## scandium iridium germanide (ScIrGe) [P-62m, #189], (20-21) surface plane
DFT (r2SCAN) results
E_vac − EF: 4.2 eV

## Pt5ZnAl2 intermetallic [Cmmm, #65], (110) surface plane
DFT (r2SCAN) results
E_vac − EF: 4.5 eV

## ScGe2 [Cmcm], (021) surface
DFT (LDA) results
E_vac − EF: 4.8 eV

## MgHf4N5 [I4/m], (001) surface
DFT (r2SCAN) results
E_vac − EF: 1.8 eV

## Fe2Be [I4/mcm], (101) surface
DFT (r2SCAN) results
E_vac − EF: 4.4 eV

## Zr6MnZn5 [Immm], (011) surface, no spin
DFT (r2SCAN) results
E_vac − EF: 3.7 eV

## Ti4ON(111) surface [P2/m, #10]
DFT (r2SCAN) results
E_vac − EF: 4.0 eV

## lithium zirconium antimonide (LiZr2Sb3) [P-4m2, #115], (001) surface plane
r2SCAN+rVV10 results
E_vac − EF: 4.5 eV

## Ba3Ag3Zn intermetallic [C2/m, #12], (20-1) surface plane
DFT (r2SCAN) results
E_vac − EF: 2.1 eV

## Nb3W2Mo4 [P-3m1], (01-11) surface
DFT (r2SCAN) results
E_vac − EF: 3.7 eV

## V3C [Cmcm], (010) surface
DFT (r2SCAN) results
E_vac − EF: 4.3 eV

## yttrium vanadium boride (YVB4) [Pbam, #55], (010) surface plane
DFT (r2SCAN) results
E_vac − EF: 4.2 eV

## BaZn intermetallic [Pnma, #62], (101) surface plane
DFT (r2SCAN) results
E_vac − EF: 2.0 eV

## PrSn2 intermetallic [Cmmm, #65], (010) surface plane
DFT (r2SCAN) results
E_vac − EF: 4.4 eV

## HfZr5Si4 [P4/m], (310) surface
DFT (r2SCAN) results
E_vac − EF: 3.8 eV

## Y2Ni2Sn intermetallic [Immm, #71], (112) surface plane, no spin
r2SCAN+rVV10 results
E_vac − EF: 3.7 eV